DFT results

CsKS (P4/nmm)
functional: r²SCAN
ΔE_f: -1.25 eV atom⁻¹

CsKTeBr4 (Pmmm)
functional: r²SCAN
ΔE_f: -1.30 eV atom⁻¹

VFe3 (P4_2/mnm)
functional: r²SCAN
ΔE_f: -0.11 eV atom⁻¹

BaCu2SiSe4 (Ama2)
functional: HSEsol
ΔE_f: -0.97 eV atom⁻¹

Li3TcO5 (P4/nmm)
functional: r²SCAN
ΔE_f: -1.88 eV atom⁻¹

NaPt3O4 (Pm-3n)
functional: r²SCAN
ΔE_f: -0.91 eV atom⁻¹

KCrO2 (R-3m)
functional: r²SCAN+rVV10
ΔE_f: -2.21 eV atom⁻¹

Na3Ac2Ta3O12 (R-3)
functional: HSE06
ΔE_f: -2.92 eV atom⁻¹

Li2Fe2(SO4)2F3 (R3)
functional: r²SCAN+U
ΔE_f: -2.04 eV atom⁻¹

LuCuSe2 (P2_1/c)
functional: r²SCAN+D4
ΔE_f: -1.32 eV atom⁻¹

RbBeSiF7 (P3m1)
functional: r²SCAN0
ΔE_f: -3.45 eV atom⁻¹

Y2Au2In (P4/mbm)
functional: r²SCAN
ΔE_f: -0.91 eV atom⁻¹